MoTeO₆ [P1̄, no. 2], copper interstitial
functional: r2SCAN
remark: may include the filling of a band
binding energy of one added Cu atom: -0.41 eV

Cr₄Gd₄SiO₂₀ [I4₁/a, no. 88], copper interstitial
functional: r2SCAN
binding energy of one added Cu atom: 0.10 eV
volume that one added Cu atom takes up: -5.1 Å³
change of the cell's net moment with one Cu atom added: 1 μB